First-principles data

At the HSE06 on r2SCAN geometries level, an H atom (neighbours Ga at 1.57 Å (which has 4 O), In at 2.08 Å (5 O); nearest O at 2.54 and 2.56 Å) at interstitial H (charge -1; as H on metal; nearest metals Ga at 1.6 Å, In at 2.1 Å, Ga at 3.0 Å, Ga at 3.0 Å and Ga at 3.3 Å) in a-InGaO (In:Ga = 1:5) (remark: such values missed their lab check, which had only other elements; a learned potential made the glass; usually not the lowest form at this charge) shows a quadrupole coupling C_Q of ²H of 0.074 MHz and a field-gradient asymmetry η of 0.41. At the DFT (r2SCAN) level, an H atom (neighbours In at 1.94 Å (which has 5 O), In at 1.97 Å (5 O); nearest O at 2.60 and 2.70 Å) at an O vacancy holding two H (charge +2; as one H on metal and a hydroxyl; the missing O was bonded to 4 In; nearest metals In at 2.1 Å, In at 2.2 Å, In at 2.5 Å, In at 2.6 Å and Ga at 3.6 Å) in amorphous In-Ga oxide (In:Ga = 2:1) (remark: such values missed their lab check, which had only other elements; a learned potential made the glass) shows a quadrupole coupling C_Q of ²H of -0.031 MHz and a field-gradient asymmetry η of 0.86. At the DFT (r2SCAN) level, an H atom (of a hydroxyl; nearest O at 1.002 and 1.64 Å; its O has Ga at 1.95 Å (which has 4 O), Zn at 1.98 Å (4 O)) at interstitial H (charge +1; as a hydroxyl; nearest metals Ga at 2.3 Å, Zn at 2.3 Å, Zn at 2.7 Å, Ga at 2.8 Å and In at 3.0 Å) in low-density a-InGaZnO4 model with ρ = 5.53 g·cm⁻³ (remark: such values missed their lab check, which had only other elements; a learned potential made the glass) shows a quadrupole coupling C_Q of ²H of 0.189 MHz and a field-gradient asymmetry η of 0.17. According to LAK on r2SCAN geometries, an H atom (neighbours Ga at 1.80 Å (which has 4 O), In at 2.09 Å (5 O), In at 2.38 Å (5 O); nearest O at 2.51 and 2.54 Å) at interstitial H (charge -1; as H on metal; nearest metals Ga at 1.8 Å, In at 2.1 Å, In at 2.4 Å, In at 3.3 Å and Ga at 3.5 Å) in a-InGaO (In:Ga = 1:2) (remark: such values missed their lab check, which had only other elements; a learned potential made the glass; usually not the lowest form at this charge; includes a lasting rearrangement of the glass) has a quadrupole coupling C_Q of ²H of 0.045 MHz and a field-gradient asymmetry η of 0.37.